Simulation summary

With AMSET without the carriers' screening of phonons (r²SCAN's bands fitted to HSE06's, with spin-orbit coupling), we obtain for Cu2Ga2SeS3 (space group C2) a mobility of holes at 900 K by AMSET of 11 cm²/(V s), a peak power factor with holes at 900 K by AMSET of 28.2 μW/(cm K²), a Seebeck coefficient with 10¹⁹ holes per cm³ at 900 K by AMSET of 525 μV/K, a peak figure of merit with holes at 900 K for an assumed lattice of 1.23, a mobility of holes at 900 K by AMSET along the second-best axis of 11 cm²/(V s) and a rate at which polar phonons scatter holes in the pure crystal at 900 K of 158.0 per ps.

With Boltzmann equation in r²SCAN+rVV10, we obtain for MgHgTe2 (space group R3m) a share of the lattice thermal conductivity that is tunnelling between modes at 300 K by the Boltzmann equation in r2SCAN of 5.48 %, a ratio of the best direction's lattice thermal conductivity to the worst's at 300 K by the Boltzmann equation in r2SCAN of 1.57, a lattice thermal conductivity in its worst direction at 300 K by the Boltzmann equation in r2SCAN of 1.13 W/(m K), a mean width of the phonons, as a share of their frequency, at 300 K by the Boltzmann equation in r2SCAN of 5.80 % and a mean lattice thermal conductivity at 300 K by the Boltzmann equation in r2SCAN of 1.56 W/(m K).

Calculations on chalcopyrite cadmium germanium arsenide (space group I-42d, tetragonal) with Boltzmann equation in r²SCAN+rVV10 yield a share of the lattice thermal conductivity that is tunnelling between modes at 300 K by the Boltzmann equation in r2SCAN of 1.72 %, a ratio of the best direction's lattice thermal conductivity to the worst's at 300 K by the Boltzmann equation in r2SCAN of 1.01, a lattice thermal conductivity in its worst direction at 300 K by the Boltzmann equation in r2SCAN of 6.99 W/(m K), a mean width of the phonons, as a share of their frequency, at 300 K by the Boltzmann equation in r2SCAN of 1.33 % and a mean lattice thermal conductivity in r2SCAN with dispersion forces at 300 K of 7.02 W/(m K). Experiment gives it a thermal conductivity of 4.8 W/(m K) (chalcopyrite, 300 K).

With r²SCAN+rVV10, we obtain for Li3YIn4 (space group I-4m2) a density of 5.36 g/cm³, an energy above competing phases of 44 meV/atom, a cohesive energy of 2.89 eV/atom and a states at Fermi level of 0.31 per eV per atom.